Simulation summary

Within r2SCAN, SrBi2O6 [P-31m] is found to have a thermal pressure coefficient along the a axis at 300 K of 1.9 MPa/K, a thermal pressure coefficient along the b axis at 300 K of 1.9 MPa/K and a c-axis thermal pressure coefficient at 300 K of 1.4 MPa/K.
Within r2SCAN + SOC, holes in the valence band of BaNiC₂ [Amm2] (remark: The undoped crystal's own electrons and holes change the coefficient by 10 μV/K or more up to 10¹⁸ per cm³ at 300 K, up to 10²⁰ at 600 K and up to 10²⁰ at 900 K, and the second set's often at heavier doping and lower temperature too. Those values, of which some even have their sign reversed, hang on the gap, and on giving electrons and holes the same relaxation time. r2SCAN usually makes a gap too narrow. HSE06 gives these bands a gap of 0.77 eV) is found to have a Seebeck coefficient at 600 K and a carrier concentration of 1e+18 cm⁻³ of -59 uV/K, a Seebeck coefficient at 600 K and a carrier concentration of 1e+19 cm⁻³ of 122 uV/K, a Seebeck coefficient at 600 K and a carrier concentration of 1e+20 cm⁻³ of 280 uV/K and a Seebeck coefficient at 600 K and a carrier concentration of 1e+21 cm⁻³ of 137 uV/K.
Within HSE06 + SOC, electrons in Mg3Si4O10(OH)2 [P-1] is found to have a Seebeck coefficient at 300 K and a carrier concentration of 1e+18 cm⁻³ of -401 uV/K, a Seebeck coefficient at 300 K and a carrier concentration of 1e+19 cm⁻³ of -210 uV/K and a Seebeck coefficient at 300 K and a carrier concentration of 1e+20 cm⁻³ of -66 uV/K.
Within r2SCAN, Sr₂Ti₇O₁₆ [R3̄] is found to have an E_hull of 69 meV atom⁻¹, a cohesive energy of 6.58 eV atom⁻¹ and a calculated density of 4.74 g/cm3.
ZnIn2TiO6 [R3] was studied in r2SCAN, where its frequency of the most intense IR-active phonon equals 434 cm-1, its integrated molar absorption coefficient of the strongest IR band equals 2362 km/mol, its total integrated IR intensity equals 9633 km/mol and its highest polar longitudinal optical phonon frequency equals 713 cm-1.
Within r2SCAN, SmPdIn [P6̄2m] is found to have a ΔSC (no 4f moments) of 1.4 meV, a spread in the superconducting gap Δ (no 4f moments) of 40 %, a London penetration length excluding 4f moments of 81 nm, a coherence length in the absence of 4f local moments of 21 nm, a γ (with electron-phonon mass enhancement) of 19 mJ/(K² mol of formula units) and a total DOS at the Fermi level (both spins) of 1.29 per eV per atom.
Within r2SCAN, KPr(SeO₄)₂ [P2₁/c] (at 300 K) is found to have a 100 × F_cubic/F_harmonic at classical thermal displacements of 16, a percent of heat-carrying phonon scattering due to four-phonon processes of 17 and a coherence contribution to lattice thermal conductivity in percent of 32.
Within r2SCAN, PdAu₁₅ [P6̄m2] is found to have a calculated energy band gap of 0.00 eV.
Within r2SCAN, BaGa2O4 [Cmc21] (at 600 K) is found to have an a-axis lattice thermal conductivity of 1.4 W/m-K, a lattice thermal conductivity along [010] of 1.4 W/m-K and a LTC along the c-axis of 1.5 W/m-K.
Conduction-band electrons in CuPt-ordered GaAs₀.₅P₀.₅ was studied in HSE06 + SOC, where its Seebeck coefficient at 600 K and a carrier concentration of 1e+18 cm⁻³ equals -566 uV/K, its Seebeck coefficient at 600 K and a carrier concentration of 1e+19 cm⁻³ equals -379 uV/K, its Seebeck coefficient at 600 K and a carrier concentration of 1e+20 cm⁻³ equals -222 uV/K and its Seebeck coefficient at 600 K and a carrier concentration of 1e+21 cm⁻³ equals -95 uV/K.
Within HSE06 + SOC, conduction-band electrons in BaSr₂Ti₂O₇ [I4/mmm] is found to have a Seebeck coefficient at 900 K and a carrier concentration of 1e+18 cm⁻³ of -649 uV/K, a Seebeck coefficient at 900 K and a carrier concentration of 1e+19 cm⁻³ of -450 uV/K, a Seebeck coefficient at 900 K and a carrier concentration of 1e+20 cm⁻³ of -254 uV/K and a Seebeck coefficient at 900 K and a carrier concentration of 1e+21 cm⁻³ of -76 uV/K.
DyBi₂O₄Br [P4/mmm] was studied in r2SCAN, where its Dy c-axis RMS displacement at 298 K equals 0.088 angstrom, its r.m.s. amplitude of thermal vibration of Dy transverse to the c-axis at T = 298 K equals 0.069 angstrom, its Bi c-axis RMS displacement at 298 K equals 0.077 angstrom, its r.m.s. amplitude of thermal vibration of Bi transverse to the c-axis at T = 298 K equals 0.074 angstrom, its O c-axis RMS displacement at 298 K equals 0.094 angstrom and its r.m.s. amplitude of thermal vibration of O transverse to the c-axis at T = 298 K equals 0.079 angstrom.